{"compound": "hydroxyl-covered anatase TiO2(001) with a terminal OH density of 4.7 × 10¹⁴ cm⁻²", "system": "Cl atom (in Cl3Ti; bonded to Ti; one of 2 alike) of the adsorbed product of the step O-H* + TiCl4 → O-TiCl3* + HCl, coverage 0.78 per nm²", "method": "r²SCAN ΔSCF on r²SCAN+rVV10 geometries", "remark": "its lab check passed, but had no case like this; the real surface's full reconstruction is left out; the product may have lower forms", "Cl 2p3/2 BE (vs. E_vac of the adsorbate-free surface, one-point calibration to experiment) [eV]": 203.96}
{"compound": "Si substituting for Ti at the coincidence interface of C54 TiSi2(001) with bcc Ta(110)", "system": "one antisite atom per 1.18 nm², matched at 6:15 surface cells, rotated by 10.7°, Ta strained by 1.6% and 0.2%, with a the shortest axis and c the longest", "method": "r2SCAN", "remark": "this method missed its lab check; an idealized interface, with no sites tried inside the Ta; the conductor would break within itself first", "change in work of separation per antisite atom after Rice and Wang, antisite on the Ta fracture surface, negative if embrittling [eV]": -1.12, "change in the work of separation per area (antisite atom on the Ta fracture surface) [J/m²]": -0.15}
{"compound": "interstitial H near the interface of amorphous HfO2 on amorphous InGaZn4O7", "system": "3.4 Å into the amorphous InGaZn4O7 from interface 1, bonded to 1 O at charge +1, bonded to 2 Zn at charge -1, Fermi level at the VBM of amorphous InGaZn4O7, against H2 molecules", "method": "HSE06", "remark": "one site in one model; a charge may be bound only by the small cell; not checked against measurements", "defect formation energy in charge state 0 [eV]": 2.45}
{"compound": "a-In-Zn-O (In:Zn = 1:3) containing an O_i defect", "system": "at a site where it rests at charge 0 as a peroxide ion, with O bonded to Zn at 2.06 Å, Zn at 2.06 Å, In at 2.40 Å, and O bonded to Zn at 1.96 Å, Zn at 2.16 Å, Zn at 2.24 Å, Fermi level at the conduction band minimum, against ½O2", "method": "DD-PBE0", "remark": "a learned potential made the glass; not checked against measurements, and a related check on crystals missed; one site in one model; includes a lasting rearrangement of the glass", "formation energy in charge state -2 [eV]": -1.20}
{"compound": "amorphous Al2O3 with 7.2 F per nm²", "system": "reaction Al* + 3 F* + 2 H(Me2amd)(g) → Al vacancy + AlF(Me2amd)2(g) + 2 HF(g) (Me2amd = N,N'-dimethylacetamidinate) at a top Al atom (originally bonded to 2 O and 2 F), 1.11 nm² cell", "method": "r²SCAN+rVV10", "remark": "this method missed its lab check on which materials etch; one patch of a glass that a learned potential made; the surface is metastable, as it has a lower form", "ΔE_rxn per atom removed (overall reaction) [eV]": 3.52}
{"compound": "gaseous S(O)H2", "system": "name: dihydridooxosulfur", "method": "ωB97M-V//ωB97X-D3(BJ)", "remark": "not checked against measurements", "adiabatic ionization energy (AIE) [eV]": 9.98, "EA (adiabatic, anion made up of loosely associated fragments) [eV]": 0.82, "anion VDE (anion is a weakly bound complex of fragments) [eV]": 3.09}
{"compound": "In2O3 (Ia-3) with Ga on 3.12% of the In sites (9.5×10²⁰ cm⁻³)", "system": "periodic array of neutral dopants, site beside 6 O, at the undoped r2SCAN lattice, site symmetry -3, no spin-orbit coupling", "method": "r2SCAN", "remark": "the same calculation in HSE06 missed its lab check; another form is close in energy, and other methods may prefer it", "calculated bandgap shift upon doping, measured between the host-like band edges [eV]": -0.026}
{"compound": "4H-SiC", "space_group": "P63mc", "system": "As on Si's site next to a vacancy of C, on the hexagonal site of Si and the quasi-cubic site of C, net spin 0 μB at charge +3 and 1 μB at charge +2", "method": "r²SCAN + one-dimensional multiphonon theory with HSE06 coupling", "remark": "the pair isn't bound at some charges; the repulsion is overstated; such values missed their lab check badly, and real capture can be far faster", "direct nonradiative multiphonon hole capture cross section at T = 300 K, initial charge state +2 [cm²]": 1.5e-19}
{"compound": "gas-phase dissociative ionization e⁻ + SiH2(thf) → SiH(thf)⁺ + H + 2 e⁻", "system": "thf: tetrahydrofuran", "method": "r²SCAN-D4//ωB97X-D3(BJ)", "remark": "not checked against measurements", "reaction threshold energy from thermochemistry at 0 K [eV]": 9.00}
{"compound": "beta-Si3N4", "system": "Sc_Si center, charge -1", "method": "r2SCAN", "Bader charge on a single N atom at 3.4 Å from the defect centre [e]": -2.31}
{"compound": "neutral Fe atom interacting with a neutral W atom in vacuum", "system": "lowest electronic state found, spin-unrestricted", "method": "scalar-relativistic LDA", "remark": "unlike r2SCAN's", "excess of α over β electrons at an interatomic distance of 0.4 Å": 0.00}
{"compound": "gas-phase reaction [AlMe2(NEtMe)]2 → 2 AlMe2(NEtMe)", "method": "CCSD(T)//PBE0-D3(BJ)", "remark": "not checked against measurements", "Δ_dissH(298 K) [kJ mol⁻¹]": 231.8}